TaRu3C [Pm-3m] was studied in DFT-r2SCAN, where its magnetic moment per atom equals 0.00 Bohr magnetons per atom.

InTe2 [No. 164] was studied in r2SCAN+rVV10, where its modulus of rigidity equals 15 GPa and its Young modulus equals 40 GPa.

A neutral vacancy on the nickel sublattice (V_Ni) in NiCaO2 [No. 166] was studied in r2SCAN+U, where its total magnetic moment change ΔM upon vacancy formation equals 4 Bohr magnetons.

Ba3AlO3NHF [Pnma] was studied in DFT-HSE06, where its theoretical smallest direct band-gap energy E_g,dir equals 4.78 eV.

Lu4PbSe3 [No. 221] was studied in r2SCAN+rVV10, where its modulus of rigidity equals 49 GPa and its Young modulus equals 122 GPa.

Ir8Ta5Ti3Li3Si8 [No. 38] was studied in DFT-r2SCAN, where its theoretical bandgap energy equals 0.88 eV.

Within DFT-r2SCAN, ScSbO3 [No. 163] is found to have an enthalpy of formation of -2.60 eV/atom.

Ag3Pr3Sb4 [No. 220] was studied in r2SCAN+rVV10, where its enthalpy of formation equals -0.83 eV/atom.